DFT results

Task: estimate the r2SCAN result for Zn2SiS4 in Fd-3m.
Answer: signed birefringence (n<sub>ε</sub> − n<sub>ω</sub>) 0.000

Q: What does AK13 give for half-Heusler NbIrGe in F-43m?
A: The signed birefringence (n<sub>ε</sub> − n<sub>ω</sub>) is 0.000.